Calculated properties

* N at the Σ7 (321)[-111] symmetric tilt grain boundary in fcc Cu, one solute atom per 0.96 nm²: PBEsol (remark: only its sign in r2SCAN was checked against measurements) Δ(2γ_int) per solute atom in the Rice-Wang model, solute at its most stable site on either fracture surface (negative = embrittling) -0.57 eV
* Se at the coincidence interface of Cu(111) with bcc Ta(110), 1 solute per 0.78 nm², 14:10 surface unit cell match, twist angle 10.2°, Ta strain 3.1% and -2.7%: PBEsol (remark: the same calculation in r2SCAN missed its lab check; an idealized interface, with no sites tried inside the Ta; the conductor would break within itself first) change in Griffith work of interfacial separation per solute atom (Rice-Wang, negative if embrittling), solute on the tantalum fracture surface -3.17 eV
* nickel at the coincidence-lattice interface of rhodium (111) with the nitrogen-terminated (111) face of TiN, solute coverage 1 atom per 1.00 nm², 16:13 coincidence cell, 13.9° rotation, TiN strained -0.4% and -0.4%: RPBE (remark: the same calculation in r2SCAN missed its lab check; an idealized interface, with no sites tried inside the TiN) change in Griffith work of interfacial separation per solute atom (Rice-Wang, negative if embrittling), solute on the rhodium fracture surface 0.26 eV
* W at a Ni site of the [1-10] Σ9 (221) symmetric tilt grain boundary in NiAl with the CsCl structure, solute coverage of one atom per 0.74 nm²: r2SCAN (remark: not checked against measurements; the cut leaves faces that lie above the crystal's plain ones) Δ(2γ_int) per solute atom in the Rice-Wang model, solute at its most stable site on either fracture surface (negative = embrittling) 0.16 eV, areal change in separation energy caused by the solute, for the most favorable site on either fracture surface 0.03 J m⁻², fracture-surface segregation energy, lowest over the sites of both surfaces, relative to substitutional solute in bulk NiAl (negative = attractive) -0.63 eV
* Si-terminated CoSi₂(111)/Ru(0001) coincidence interface containing interstitial F, 1 solute per 0.86 nm², 7:13 surface unit cell match, twist angle 5.2°, Ru strain 2% and 2%: PBEsol (remark: the same calculation in r2SCAN missed its lab check; an idealized interface, with no sites tried inside the Ru; the conductor would break within itself first) change in Griffith work of interfacial separation per solute atom (Rice-Wang, negative if embrittling), solute on the ruthenium fracture surface -2.14 eV
* silver at the coincidence-lattice interface of molybdenum (110) with the (0001) face of β-phase Si₃N₄, solute coverage 1 atom per 1.05 nm², 15:2 coincidence cell, 19.5° rotation, Si₃N₄ strained 3.6% and 1.5%: RPBE (remark: the same calculation in r2SCAN missed its lab check; an idealized interface, with no sites tried inside the Si3N4; the fracture surfaces are metastable; the parted face has a broken bond, near which the guest sits; includes a transfer of charge that parted faces wouldn't have) Rice-Wang ΔW_sep per solute, solute retained on the cleaved Si₃N₄ surface (< 0 embrittling) -0.62 eV
* Mg substituting for Rh at the Σ5 (310)[001] symmetric tilt grain boundary in CsCl-type RhAl, one solute atom per 0.84 nm²: r2SCAN (remark: not checked against measurements) Δ(2γ_int) per solute atom in the Rice-Wang model, solute at its most stable site on either fracture surface (negative = embrittling) -2.20 eV, areal change in separation energy caused by the solute, for the most favorable site on either fracture surface -0.42 J m⁻², fracture-surface segregation energy, lowest over the sites of both surfaces, relative to substitutional solute in bulk RhAl (negative = attractive) -3.86 eV
* Ru at the Cu(111)/α-Al₂O₃(0001) coincidence interface with O-terminated α-Al₂O₃, solute coverage 1 atom per 0.72 nm², 13:4 coincidence cell, 13.9° rotation, Al₂O₃ strained -4.2% and -4.2%: RPBE (remark: the same calculation in r2SCAN missed its lab check; an idealized interface, with no sites tried inside the Al2O3; the host has moments that may be an artifact; may depend strongly on the coverage; the conductor would break within itself first; the fracture surfaces are metastable; the bare oxygen-rich face may have a lower form) change in Griffith work of interfacial separation per solute atom (Rice-Wang, negative if embrittling), solute on the copper fracture surface 0.93 eV
* Ru occupying Si sites at the coincidence-lattice interface of tetragonal MoSi₂(110) against Ta-terminated TaN(0001) (WC structure), solute coverage 1 atom per 0.71 nm², 4:9 coincidence cell, 0.1° rotation, TaN strained 2.8% and 2.5%: PBEsol (remark: the same calculation in r2SCAN missed its lab check; an idealized interface, with no sites tried inside the TaN; the conductor would break within itself first) Rice-Wang ΔW_sep per solute, solute retained on the cleaved TaN surface (< 0 embrittling) 0.77 eV
* Ni at the Ru(0001)/Ta-terminated WC-type TaN(0001) coincidence interface, solute coverage 1 atom per 1.01 nm², 16:13 coincidence cell, 13.9° rotation, TaN strained 2.2% and 2.2%: r2SCAN (remark: this method missed its lab check; an idealized interface, with no sites tried inside the TaN; the host has moments that may be an artifact; the conductor would break within itself first) change in Griffith work of interfacial separation per solute atom (Rice-Wang, negative if embrittling), solute on the ruthenium fracture surface 0.33 eV, areal change in interface separation energy caused by the solute, solute left on the Ru surface 0.05 J m⁻²
* Cr segregated at the Σ5 (310)[001] symmetric tilt grain boundary in fcc Rh, solute coverage of one atom per 0.91 nm²: RPBE (remark: only its sign in r2SCAN was checked against measurements) Δ(2γ_int) per solute atom in the Rice-Wang model, solute at its most stable site on either fracture surface (negative = embrittling) -0.13 eV
* interstitial B at the coincidence interface of Si-terminated CoSi2(111) with β-Si3N4(0001), one solute atom per 0.49 nm², matched at 4:1 surface cells, rotated by 0°, Si3N4 strained by -1.2% and -1.2%: RPBE (remark: the same calculation in r2SCAN missed its lab check; an idealized interface, with no sites tried inside the Si3N4; it's nearly two separate defects in one place; depends on the coverage, as the cell is narrow; the fracture surfaces are metastable) Rice-Wang ΔW_sep per solute, solute retained on the cleaved CoSi₂ surface (< 0 embrittling) -0.31 eV
* S substituting for Mo at the coincidence interface of tetragonal MoSi2(110) with Ru(0001), one solute atom per 1.24 nm², matched at 7:19 surface cells, rotated by 4.2°, Ru strained by 1.6% and 1.3%: PBEsol (remark: the same calculation in r2SCAN missed its lab check; an idealized interface, with no sites tried inside the Ru; the conductor would break within itself first) change in Griffith work of interfacial separation per solute atom (Rice-Wang, negative if embrittling), solute on the ruthenium fracture surface -3.60 eV
* interstitial F at the coincidence interface of RuAl(110) with Ti-terminated TiN(111), one solute atom per 1.64 nm², matched at 13:21 surface cells, rotated by 11.3°, TiN strained by 1.7% and -1.2%: RPBE (remark: the same calculation in r2SCAN missed its lab check; an idealized interface, with no sites tried inside the TiN; the conductor would break within itself first) Rice-Wang ΔW_sep per solute, solute retained on the cleaved RuAl surface (< 0 embrittling) -1.48 eV
* Mg at the W(001)/TiN(001) coincidence interface, solute coverage 1 atom per 0.80 nm², 8:9 coincidence cell, 45° rotation, TiN strained -0.2% and -0.2%: r2SCAN (remark: this method missed its lab check; an idealized interface, with no sites tried inside the TiN) Rice-Wang ΔW_sep per solute, solute retained on the cleaved TiN surface (< 0 embrittling) 1.16 eV, change in work of separation per unit area, solute on the TiN fracture surface 0.23 J m⁻²
* Ge at the Cu/TaN coincidence phase boundary, (111) plane of Cu against the Ta-terminated (0001) plane of WC-type TaN, solute coverage 1 atom per 0.66 nm², 4:3 coincidence cell, 30° rotation, TaN strained -0.6% and -0.6%: r2SCAN (remark: this method missed its lab check; an idealized interface, with no sites tried inside the TaN; the host has moments that may be an artifact; the conductor would break within itself first) change in Griffith work of interfacial separation per solute atom (Rice-Wang, negative if embrittling), solute on the copper fracture surface -0.39 eV, areal change in interface separation energy caused by the solute, solute left on the Cu surface -0.09 J m⁻²
* Y segregated at the Σ5 (310)[001] symmetric tilt grain boundary in bcc Mo, solute coverage of one atom per 0.78 nm²: r2SCAN (remark: only its sign was checked against measurements) Δ(2γ_int) per solute atom in the Rice-Wang model, solute at its most stable site on either fracture surface (negative = embrittling) -2.46 eV, areal change in separation energy caused by the solute, for the most favorable site on either fracture surface -0.50 J m⁻²
* aluminum solute at the Σ7 CSL symmetric tilt boundary (321)[-111] in fcc iridium, solute coverage of one atom per 0.83 nm²: PBEsol (remark: only its sign in r2SCAN was checked against measurements) Δ(2γ_int) per solute atom in the Rice-Wang model, solute in the as-cleaved position (negative = embrittling) -0.43 eV
* germanium solute at the Σ3[1-10](112) symmetrical tilt grain boundary in body-centered cubic tungsten, solute coverage of one atom per 0.74 nm²: RPBE (remark: only its sign in r2SCAN was checked against measurements) Δ(2γ_int) per solute atom in the Rice-Wang model, solute at its most stable site on either fracture surface (negative = embrittling) -2.22 eV
* As substituting for Si at the coincidence interface of tetragonal MoSi2(110) with two sheets of graphene, one solute atom per 0.71 nm², matched at 4:13 surface cells, rotated by 13.9°, graphene strained by 2.1% and 1.8%: r2SCAN+rVV10 (remark: the same calculation in r2SCAN missed its lab check; an idealized interface, with no sites tried inside the graphene) Rice-Wang ΔW_sep per solute, solute retained on the cleaved MoSi₂ surface (< 0 embrittling) 0.00 eV, change in work of separation per unit area, solute on the MoSi₂ fracture surface 0.00 J m⁻²
* Mg segregated to the coincidence interface between Ru(0001) and N-terminated wurtzite AlN(000-1), solute coverage 1 atom per 0.76 nm², 4:3 coincidence cell, 30° rotation, AlN strained 0.5% and 0.5%: r2SCAN (remark: this method missed its lab check; an idealized interface, with no sites tried inside the AlN; includes a transfer of charge that parted faces wouldn't have) Rice-Wang ΔW_sep per solute, solute retained on the cleaved AlN surface (< 0 embrittling) -2.60 eV, change in work of separation per unit area, solute on the AlN fracture surface -0.55 J m⁻²
* Ru substituting for Al at the coincidence interface of Al3Sc(111) with Ru(0001), 1 solute per 0.87 nm², 3:13 surface unit cell match, twist angle 16.1°, Ru strain 2.7% and 2.7%: PBEsol (remark: the same calculation in r2SCAN missed its lab check; an idealized interface, with no sites tried inside the Ru; the conductor would break within itself first) Rice-Wang ΔW_sep per solute, solute retained on the cleaved Al₃Sc surface (< 0 embrittling) 0.36 eV
* interstitial N at the coincidence interface of Al-terminated θ-CuAl2(001) with Ta-terminated WC-type TaN(0001), one solute atom per 1.08 nm², matched at 3:15 surface cells, rotated by 15°, TaN strained by 0.1% and -3.7%: r2SCAN (remark: this method missed its lab check; an idealized interface, with no sites tried inside the TaN; the host has moments that may be an artifact; the conductor would break within itself first; the fracture surfaces are metastable) Rice-Wang ΔW_sep per solute, solute retained on the cleaved CuAl₂ surface (< 0 embrittling) 0.01 eV, change in work of separation per unit area, solute on the CuAl₂ fracture surface 0.00 J m⁻²
* Cu substituting for Al at the coincidence interface of NiAl(110) with Ta-terminated WC-type TaN(0001), one solute atom per 1.51 nm², matched at 13:20 surface cells, rotated by 16.1°, TaN strained by 1.5% and -0.6%: PBEsol (remark: the same calculation in r2SCAN missed its lab check; an idealized interface, with no sites tried inside the TaN; the conductor would break within itself first) Rice-Wang ΔW_sep per solute, solute retained on the cleaved NiAl surface (< 0 embrittling) 0.65 eV
* Cl at the Ir/TaN coincidence phase boundary, (111) plane of Ir against the N-terminated (0001) plane of WC-type TaN, solute coverage 1 atom per 1.02 nm², 16:13 coincidence cell, 13.9° rotation, TaN strained 2.7% and 2.7%: RPBE (remark: the same calculation in r2SCAN missed its lab check; an idealized interface, with no sites tried inside the TaN; the fracture surfaces are metastable) change in Griffith work of interfacial separation per solute atom (Rice-Wang, negative if embrittling), solute on the iridium fracture surface -2.46 eV
* Pd at the Ru(0001)/TiN(111) coincidence interface with N-terminated TiN, solute coverage 1 atom per 1.01 nm², 16:13 coincidence cell, 13.9° rotation, TiN strained 0.3% and 0.3%: r2SCAN (remark: this method missed its lab check; an idealized interface, with no sites tried inside the TiN) Rice-Wang ΔW_sep per solute, solute retained on the cleaved TiN surface (< 0 embrittling) 0.85 eV, change in work of separation per unit area, solute on the TiN fracture surface 0.13 J m⁻²
* Cu substituting for Ni at the Σ5 (310)[001] symmetric tilt grain boundary in fluorite NiSi₂, solute coverage of one atom per 0.92 nm²: RPBE (remark: not checked against measurements; the fracture surfaces are metastable; the cut leaves faces that lie above the crystal's plain ones) Δ(2γ_int) per solute atom in the Rice-Wang model, solute at its most stable site on either fracture surface (negative = embrittling) -0.17 eV
* Mg at the coincidence interface of Rh(111) with bcc Ta(110), 1 solute per 0.75 nm², 6:5 surface unit cell match, twist angle 19.5°, Ta strain -0.4% and -2.4%: RPBE (remark: the same calculation in r2SCAN missed its lab check; an idealized interface, with no sites tried inside the Ta; the conductor would break within itself first) change in Griffith work of interfacial separation per solute atom (Rice-Wang, negative if embrittling), solute on the tantalum fracture surface 0.60 eV
* P at the Cu(111)/Ti(0001) coincidence interface, 1 solute per 0.66 nm², 4:3 surface unit cell match, twist angle 30°, Ti strain -0.6% and -0.6%: r2SCAN (remark: this method missed its lab check; an idealized interface, with no sites tried inside the Ti; the conductor would break within itself first) change in Griffith work of interfacial separation per solute atom (Rice-Wang, negative if embrittling), solute on the copper fracture surface -0.28 eV, areal change in interface separation energy caused by the solute, solute left on the Cu surface -0.07 J m⁻²
* W at an Al site of the [1-10] Σ9 (221) symmetric tilt grain boundary in RuAl with the CsCl structure, solute coverage of one atom per 0.80 nm²: PBEsol (remark: not checked against measurements; the fracture surfaces are metastable) Δ(2γ_int) per solute atom in the Rice-Wang model, solute at its most stable site on either fracture surface (negative = embrittling) -0.28 eV
* Si segregated at the Σ5 (310)[001] symmetric tilt grain boundary in bcc Ta, solute coverage of one atom per 1.04 nm²: r2SCAN (remark: only its sign was checked against measurements; the host has moments that may be an artifact; the cut leaves faces that lie above the crystal's plain ones) Δ(2γ_int) per solute atom in the Rice-Wang model, solute in the as-cleaved position (negative = embrittling) -0.64 eV, ΔW_sep (solute at its as-cleaved surface site) -0.10 J m⁻²
* interstitial O at the Si-terminated NiSi₂(111)/N-terminated TiN(111) coincidence interface, solute coverage 1 atom per 0.88 nm², 7:12 coincidence cell, 10.9° rotation, TiN strained -2.8% and -2.8%: PBEsol (remark: the same calculation in r2SCAN missed its lab check; an idealized interface, with no sites tried inside the TiN; the fracture surfaces are metastable; the conductor would break within itself first) Rice-Wang ΔW_sep per solute, solute retained on the cleaved NiSi₂ surface (< 0 embrittling) -0.98 eV